| Formula | Space group | System | Theory | Remark | Electron work function [eV] |
|---|---|---|---|---|---|
| tetragonal Hf<sub>2</sub>Au<sub>3</sub> (1 1 0) | I4/mmm | film thickness 7.3 Å | DFT-PBEsol | - | 4.41 |
| monoclinic chromium diarsenide (CrAs<sub>2</sub>) | C2/m | (1 0 0) surface, film thickness 7.6 Å | DFT-PBEsol | - | 4.68 |
| GdCd3 | P63/mmc | (0001) surface, 7.4 Å film | DFT-r2SCAN | - | 3.70 |
| FeTi2Si2 | P4/mbm | (100) surface, 12.0 Å film | DFT-PBEsol | - | 4.24 |
| MoRuGe | P-6m2 | (11-20) surface, 10.5 Å film | DFT-PBEsol | - | 4.75 |
| MgTiAu4 | P4/mmm | (110) surface, 7.2 Å film | HSE12s | - | 4.47 |
| TaNb2W8 | C2/m | (110) surface, 9.3 Å film | DFT-PBEsol | - | 4.04 |
| tetragonal ScZrAl (1 1 0) | I4mm | film thickness 11.1 Å | DFT-r2SCAN | - | 3.62 |
| tetragonal YbPb (1 1 0) | P4/mmm | film thickness 12.5 Å | MVS | - | 3.41 |
| ZrTaSi | - | (001)-oriented film, film thickness ~7 Å, plane indexed on the ordered lattice, Nb replacing the outermost Zr atoms | HSE03+SOC | - | 3.77 |
| orthorhombic Pd<sub>5</sub>Sn (0 1 0) | Cmmm | film thickness 11.4 Å | DFT-r2SCAN | - | 4.81 |
| tetragonal Ru<sub>4</sub>RhPt<sub>3</sub> (1 1 0) | P4mm | film thickness 7.6 Å | DFT-PBEsol | - | 5.34 |
| tetragonal CoPd<sub>3</sub> (1 1 0) | P4/mmm | film thickness 3.8 Å | DFT-PBEsol | - | 5.12 |
| orthorhombic TiNiAl<sub>2</sub> (0 0 1) | Cmcm | film thickness 9.4 Å | DFT-HSE06 | - | 3.95 |
| hexagonal aluminium diboride (AlB<sub>2</sub>) | P6/mmm | (11-20) surface, film thickness 4.5 Å | DFT-PBEsol | doubtful | 5.02 |
| SrPdAuSn2 | P4/nmm | (100) surface, 4.7 Å film | r2SCAN+SOC | - | 3.62 |
| tetragonal Ba<sub>2</sub>CuO<sub>4</sub> (0 0 1) | I4/mmm | film thickness 19.1 Å | mBEEF | - | 3.37 |
| orthorhombic Nb<sub>8</sub>Ge (1 0 0) | Fmmm | film thickness 9.2 Å | DFT-HSE06 | - | 4.35 |
| hexagonal Ti<sub>2</sub>Si (10-10) | P-62m | film thickness 5.9 Å | DFT-PBEsol | - | 4.10 |
| C14 MgIr<sub>2</sub> (10-10) | - | film thickness 8.9 Å | r2SCAN+SOC | - | 4.16 |
| tetragonal TaAu<sub>5</sub> (1 1 0) | P4/mmm | film thickness 4.1 Å | DFT-r2SCAN | - | 4.91 |
| Hf2NiSi2 | P4/mbm | (100) surface, 12.3 Å film | DFT-HSE06 | - | 3.65 |
| hexagonal ordered Sc<sub>2</sub>In<sub>0.5</sub>Al<sub>0.5</sub> (11-20) | P-6m2 | film thickness 7.4 Å | DFT-PBEsol | - | 3.88 |
| tetragonal Sc<sub>3</sub>CoIn<sub>2</sub> (1 1 0) | P4/mmm | film thickness 4.5 Å | DFT-HSE06 | - | 3.80 |